DFT results

Calculations on AlAg4Mg5 (P4/mmm) with r2SCAN meta-GGA yield a small-sphere absorption in water over the 400–700 nm range of 8.9 μm²/μm³ and a small-sphere absorption in water over the 700–1350 nm range of 2.4 μm²/μm³.